Ti3Mg8SiO16 [P-4m2] by r2SCAN => net magnetic moment μ 0.00 μ_B/atom
RbCl3 [Pm-3n] by r2SCAN => net magnetic moment μ 0.00 μ_B/atom